DFT results

GGA-PBE predicts that GeSSeZn (Pmm2) has a calculated band gap of 0.0 eV.
GGA-PBE predicts that the indium copper oxide InCu7O4 (P2/m) (+1.5% uniaxial strain along [001]) has a lattice constant a of 4.380 Å, a lattice constant b of 5.909 Å, a lattice constant c of 6.936 Å, a density of 5.857 g/cm³, a mean distance to the nearest neighbour of 1.922 Å and a shortest distance from In to its first shell of neighbours of 2.499 Å.